DFT results

crystal, symmetry, case, functional, remark, result, measured
chalcopyrite AgAlTe2, -, -, "r2SCAN+rVV10, for one domain at 0 K", -, magnitude of the longitudinal piezoelectric coefficient d33 along c 0.0 pC/N, -
GaGe2Sb, I-42d, -, r2SCAN+rVV10, -, B0 60 GPa, -
Zr5O2, C2/c, -, r2SCAN, -, average volume per atom 17 A^3/atom, -
La2MgTiO6, P21/c, -, HSE06, -, ΔHf -3.4 eV/atom, -
Sr2Si5N8, Pmn21, -, HSE06, -, calculated smallest direct gap 4.50 eV, "optical gap 4.4 eV (approximate, reflection spectrum)"
LuMn6AlGe5, P6mm, (0001) surface, r2SCAN, -, surface energy σ 1.4 J/m2, -
monoclinic Y2O3, C2/m, -, PBE0, -, εs 20, Y2O3 (Ia-3): static permittivity 15 (gate dielectric)
perovskite CaHfO3, -, -, Boltzmann equation in r2SCAN, -, "proportion of κL due to wave-like phonon tunnelling at 300 K (Boltzmann equation, r2SCAN) 10.14 %; κL anisotropy (max/min) at 300 K from the r²SCAN phonon BTE 1.17; smallest principal value of the lattice thermal conductivity tensor at 300 K from the Boltzmann transport equation with r²SCAN 4.47 W m⁻¹ K⁻¹; r2SCAN average phonon linewidth-to-frequency ratio at 300 K 2.3 %; average lattice thermal conductivity at 300 K (r2SCAN) 4.91 W m⁻¹ K⁻¹", -
rutile GeO2, -, -, "HSE06, with r2SCAN's spin-orbit correction", -, calculated energy gap of the photodiode's absorbing layer 3.82 eV, -
Mn3AlC, Pm-3m, -, "r2SCAN, for the best-conducting or the mean polarisation", above a zero of ε1 at 0.36 eV that is too damped to count, energy of the first plasmon for the polarisation of highest conductivity or averaged over polarisations 16.14 eV, -
Nb2O2(Se2O5)(SeO3)2, P1, -, r2SCAN+rVV10, -, mass per unit volume 4.42 g/cm³; formation energy ΔEcp relative to the most competing phases -14 meV per atom; cohesive energy (E_coh) 4.80 eV/atom, -
Ti4VGe3, I4/mcm, -, r2SCAN, -, average volume per atom 15 A^3/atom, -
beta-GaO(OH), -, -, "G₀W₀@r2SCAN, before the exciton", -, "calculated QP gap Eg (G₀W₀, no e–h interaction) 6.02 eV", -
Be2Sn2AsP3, C2, -, r2SCAN+rVV10, -, "r2SCAN phonon thermal conductivity in the a direction at 300 K from Boltzmann transport theory 27.24 W m⁻¹ K⁻¹; lattice contribution to the thermal conductivity along b at 300 K (Boltzmann transport, r2SCAN meta-GGA) 27.66 W m⁻¹ K⁻¹; κph ∥ c (300 K, BTE, r2SCAN) 29.29 W m⁻¹ K⁻¹; Λ at κ_cum/κL = 0.5 (r2SCAN phonon BTE, 300 K) 416.5 nm; κL (avg., isotopically pure, 300 K, r2SCAN-BTE) 31.19 W m⁻¹ K⁻¹; relative weight of four-phonon processes in the scattering of heat-conducting phonons at 300 K (r2SCAN Boltzmann transport) 6.0 %", -
Sc3AgS, Pnma, (103) facet, r2SCAN, -, surface energy σ 1.3 J/m2, -
Gd5Y3O12, I212121, "temperature: 300, mass of: Y, mass: 157.2", "Boltzmann equation in the hybrid HSE06, with Y's mass set to 157.2", without scattering by spins, lattice thermal conductivity along the b axis at 300 K from the Boltzmann transport equation in HSE06 with the atomic mass of one element changed 10.44 W m⁻¹ K⁻¹; c-axis lattice thermal conductivity κl at T = 300 K from Boltzmann transport with the HSE06 hybrid functional and a modified mass for one element 10.29 W m⁻¹ K⁻¹, -